Simulation summary

reaction AlI* → Al* + I* on the Al/Rh-terminated RhAl(110) surface by r2SCAN+rVV10//rev-vdW-DF2 (remark: this method puts whole depositions too far uphill) => reaction energy with each species adsorbed separately 0.03 eV
the gas-phase reaction AlMe2(NEtMe) → AlMe2(NHMe) + C2H4 by transition-state theory on ωB97M(2)//ωB97M-V (remark: not checked against measurements) => lg(k∞/s⁻¹) at T = 200 °C -19.4, lg(k∞/s⁻¹) at T = 300 °C -13.6, lg(k∞/s⁻¹) at T = 400 °C -9.5
Si(001) 2x1 (rest of the surface covered with H), reaction SnH3* + H* → SnH2* + H2(g) (elimination from an adsorbed fragment; the group's H leaves with the other site's H) at the two atoms of one dimer (Ge-SnH3 and Ge-H), in-plane supercell area of 2.36 nm² by HSE06-D3(BJ)//r2SCAN+rVV10 with a ωB97M-V cluster correction (remark: not checked against measurements; the path's product lies well above the lowest) => reaction energy ΔE with the products at infinite separation 1.89 eV, reaction energy (to the adsorbed products, before desorption) 1.74 eV, desorption energy of the gas-phase product 0.15 eV
H loss from NH3* to give NH2* and H* on the Si-terminated (10-11) facet of hexagonal-phase MoSi2 by optB88-vdW//rev-vdW-DF2 (remark: not checked against measurements) => reaction energy with each species adsorbed separately -0.79 eV
wurtzite AlN doped with 8.33% In on the cation sites, (0001)-oriented film at -1% biaxial strain, single Al44In4N48 special quasirandom structure by PBEsol (remark: the same calculation in r2SCAN+rVV10 missed its lab check) => thickness-extensional coupling factor squared, k_t² 5.1 %
low-density amorphous structure of InGaZnO4 at 5.24 grams per cubic centimetre, Ga atom (neighbours O at 1.82, 1.84 and 1.86 Å; H at 1.60 Å; nearest metal Ga at 3.09 Å; 1.6 Å from the defect) at an O vacancy holding one H (charge +1; as H on metal; the missing O was bonded to 2 In and 1 Ga; nearest metals Ga at 1.8 Å, In at 2.3 Å, In at 2.4 Å, Ga at 3.3 Å and In at 3.4 Å) by LAK ΔSCF on r2SCAN geometries (remark: not checked against measurements; a learned potential made the glass; without the cell's charged background, about 0.2 eV higher per unit of positive charge) => Ga 2p binding energy relative to the average for gallium in the defect-free film 0.04 eV
pristine (100) facet of Cu, ordered monolayer of the carboxylic acid C3H6O2 (R-COOH → RCOO* + ½ H2, R = ethyl), molecular coverage 4.51 nm⁻², 2 per periodic cell by rev-vdW-DF2 (remark: not checked against measurements) => grafting energy per molecule from the vapour onto the ungrafted surface (favourable when negative) -1.05 eV, monolayer formation energy per unit area from the uncoated surface and the gas (negative if favourable) -4.7 eV/nm², Φ_bare 4.81 eV
4H-SiC (P63mc) with As on 2.78% of the Si sites (1.3×10²¹ cm⁻³), periodic array of neutral dopants, site beside 4 C (quasi-cubic), at the undoped r2SCAN lattice, site symmetry 3m, no spin-orbit coupling by r2SCAN (remark: the same calculation in HSE06 missed its lab check; another form is close in energy, and other methods may prefer it) => optical effective mass along the c axis (undoped host, rigid bands, same electron concentration) 0.694 m_0, m_opt,⊥c (undoped host, RBA, matched electron concentration) 0.376 m_0